Calculated properties

Crystal & Symmetry & Method & Result \\
\hline
hexagonal HgP$_2$ & P6$_3$/mmc & r²SCAN+rVV10 & density 6.46 g cm⁻³; decomposition energy (negative if stable) 38 meV/atom; cohesive energy 2.57 eV per atom \\
monoclinic CuY$_2$LiSe$_4$ & P2$_1$/c & an optimally tuned hybrid (PBE-based) & tuned short-range exact-exchange admixture 40.0 %; spread of the Wannier function used for tuning 2.46 Å² \\